[r2SCAN+rVV10] GaAl4Sb5 (space group Imm2, orthorhombic): VB1–VB2 splitting = 0.00 eV
[r2SCAN+rVV10] C12H16N6O20Zn (space group P-1): effective electron mass at 6° to the a direction = 3.6 m₀, effective mass of electrons (6° from the normal to the a–c plane) = 7.8 m₀
[r2SCAN+rVV10] C4H2ClN3O2 (space group Pna21, orthorhombic): electron effective mass m* = 4.30 m₀
[DFT (r2SCAN)] Y3Ru2Sn (space group P4/mmm, tetragonal), Ru-99 Moessbauer spectrometry: isomer shift at Ru nuclei with respect to a metallic Ru absorber = -0.19 mm/s, Ru Mössbauer quadrupole coupling constant e²qQ = 0.25 mm/s, main component Vzz of the EFG tensor at Ru = 3.18 ×10²¹ V/m², Ru quadrupolar asymmetry parameter ηQ = 0.00
[DFT (r2SCAN)] Sc3Ag4Si4 (space group Immm, orthorhombic): bulk modulus B = 89 GPa
[DFT (r2SCAN)] Sc2Co5GaB2 (space group P4/mbm, tetragonal): ΔHf = -0.47 eV per atom
[r2SCAN+SOC] Rb2Li2TeSe (space group P4mm, tetragonal): magnitude of the valence-band spin splitting = 0.00 meV, energy separation of the spin-split conduction bands = 0.00 meV
[DFT (r2SCAN)] CuNiCo4S8 (space group F-43m, cubic): d ln M/d ln V = 10.6, bulk modulus (K) = 109 GPa